{"formula": "In-Ga-Zn oxide (amorphous, 2:1:3 metal atomic ratio)", "case": "O atom (bonded to 3 In and 1 Zn; 2.94 Å from the defect) at interstitial H (charge -1; as H on metal; nearest metals Zn at 1.7 Å, Zn at 1.7 Å, Zn at 2.6 Å, Zn at 2.7 Å and Zn at 3.0 Å)", "xc": "HSE06 on r²SCAN geometries", "remark": "such values missed their lab check; a learned potential made the glass; usually not the lowest form at this charge; includes a lasting rearrangement of the glass", "¹⁷O QCC (C_Q) [MHz]": -1.67}
{"formula": "nickel monoaluminide", "sg": "Pm-3m", "case": "Cu-O complex (substitutional Cu and off-center substitutional O on two Ni sites), CsCl type structure, 108-site supercell, 4.39 Å apart, on lattice sites 4.96 Å apart, sharing 1 host neighbour, O beside 4 Al and 1 Ni", "xc": "RPBE on rescaled r²SCAN geometries", "remark": "not checked against measurements; may include binding to the vacancy beside O", "E_bind (> 0 attractive, < 0 repulsive) [eV]": 0.010}
{"formula": "a bilayer of α-In2Se3-type In2S3 (fourfold side up) on α-In2Se3-type In2S3 (fourfold side down) in AbBcA BaCcB stacking", "case": "at +2% biaxial strain, sites lettered from the bottom, anions in capitals", "xc": "LDA", "remark": "not checked against measurements", "calculated bandgap [eV]": 0.6}
{"formula": "Y substituted at the Ti position in non-crystalline TiB2", "case": "mean over sites", "xc": "RPBE on r²SCAN geometries", "remark": "not checked against measurements; a learned potential made the glass; sites were chosen for an easy hop of the host's atom", "E_bind to an adjacent Ti vacancy (> 0 for attraction) [eV]": 0.57, "Q − Q_self for the vacancy hop, with Ti as the self-diffusing atom (barrier difference less binding) [eV]": -1.25}
{"formula": "SiH2(NHtBu)2 adsorbed on bare bixbyite In2O3(111)", "case": "coverage 0.56 per nm², intact", "xc": "r²SCAN+rVV10", "remark": "not checked against measurements; at best metastable, as a reacted form is lower in r2SCAN+rVV10", "adsorption energy, negative when adsorption is favourable [eV]": -2.07}
{"formula": "the gas-phase protolysis Al(CH3)2Cl + CH3CH2OH → Al(CH3CH2O)(CH3)2 + HCl", "xc": "collision-limit rate theory on ωB97M-V//ωB97X-D3(BJ)", "remark": "this method missed its lab check on rates; no saddle was found, and the real rate may be far lower", "upper limit to log10 of the reaction efficiency k/k_coll at 100 °C (high-pressure limit)": -4.8, "upper limit to log10 of the reaction efficiency k/k_coll at 200 °C (high-pressure limit)": -4.0, "upper limit to log10 of the reaction efficiency k/k_coll at 300 °C (high-pressure limit)": -3.5, "upper limit to log10 of the reaction efficiency k/k_coll at 400 °C (high-pressure limit)": -3.2}
{"formula": "amorphous Ga2O3", "case": "Ga atom (neighbours O at 1.87, 1.87 and 1.87 Å; H at 1.52 Å; nearest metal Ga at 2.94 Å; 1.52 Å from the defect) at an O vacancy holding one H (charge -1; as H on metal; the missing O was bonded to 3 Ga; nearest metals Ga at 1.6 Å, Ga at 1.9 Å, Ga at 2.1 Å, Ga at 3.2 Å and Ga at 3.4 Å)", "xc": "LAK ΔSCF on r²SCAN geometries", "remark": "not checked against measurements; a learned potential made the glass; metals trap two of the electrons; without the cell's charged background, about 0.2 eV higher per unit of positive charge", "XPS chemical shift ΔEb of the Ga 2p level relative to its mean in the defect-free film [eV]": -0.27}
{"formula": "Ru growth on Ru(10-11) by thermal ALD with alternating pulses of Ru(acac)2(CO)2 and B2H6", "case": "doses: 10 Pa for 2 s then 100 Pa for 10 s, with 5 s purges, acac: acetylacetonate", "xc": "a mean-field microkinetic model on rev-vdW-DF2 (worse than guessing on published processes)", "remark": "this model missed its lab check; the precursor already loosens a ligand as it lands; the model has no sink for the precursor's carbon, so any that stays limits growth; no growth of Ru, with solid B favoured; that may be false, as this functional puts deposition too far uphill", "net Ru GPC at 200 °C [atoms/nm²]": 0.00, "net Ru GPC at 300 °C [atoms/nm²]": 0.00, "net Ru GPC at 400 °C [atoms/nm²]": 0.00}
{"formula": "hydroxyl-terminated α-Al2O3(0001) (15.3 μ-OH/nm²)", "case": "those unreacted O-H bonds that were held in place (17 per cell) around the step O-H* + O-SiMe2(NMe2)* → (O)2SiMe2* + HNMe2 (earlier: SiMe2(NMe2)2 binds at O-H and loses NMe2 as HNMe2), 1.4 nm² cell", "xc": "finite-field PBEsol", "remark": "not checked against measurements; the product may have lower forms; each bond is taken as a local mode", "total integrated IR intensity of their stretching bands after the step (out-of-plane polarization) [km/mol]": 79}
{"formula": "a-HfO2 (6.7 OH/nm²)", "case": "N atom (in C8H24N4Ta; bonded to 2 C and Ta; one of 3 alike) of the adsorbed product of the step O-H* + Ta(NMe2)5 → O-Ta(NMe2)4* + HNMe2, coverage 0.84 per nm²", "xc": "r²SCAN ΔSCF on r²SCAN+rVV10 geometries", "remark": "not checked against measurements; one small patch, and a learned potential made the glass; the product may have lower forms", "core-level N 1s binding-energy shift relative to N bonded to 2 C and Ta in gaseous Ta(NMe2)5, a mean over 5 such atoms [eV]": -0.14, "initial-state term of the N 1s BE shift, ref. N bonded to 2 C and Ta in gaseous Ta(NMe2)5 (average of 5 such atoms) [eV]": 0.73, "final-state effect in the N 1s core-level binding energy shift with respect to N coordinated to 2 C and Ta in gas-phase PDMAT, averaged over 5 such atoms [eV]": -0.87}
{"formula": "4-atom In cluster on clean Si(100), p(2×2) asymmetric-dimer reconstruction", "case": "unreacted with the surface", "xc": "r²SCAN+rVV10", "remark": "this method missed its lab check; the flat form isn't level", "energy of the heaped or upright form relative to the flat-lying form [eV]": 1.73}
{"formula": "a-HfAl2O5", "case": "reaction Hf-O + HCl → Hf-Cl + H-O of one molecule with one Hf-O bond, at one 2.27 Å bond picked as typical, with the attacked Hf bonded to 7 O, and the leaving O to 3 Al and 1 Hf at angles of 79°, 100° and 125° to the bond, in the product", "xc": "r²SCAN+rVV10", "remark": "a learned potential made the glass; other bonds change too; the molecule falls apart with no barrier", "net Bader charge of the hafnium atom under attack [e]": 2.60, "Bader charge on the leaving O atom [e]": -1.51, "Bader charge of the molecule-derived Cl [e]": -0.78, "Bader charge on the transferred H atom [e]": 0.64}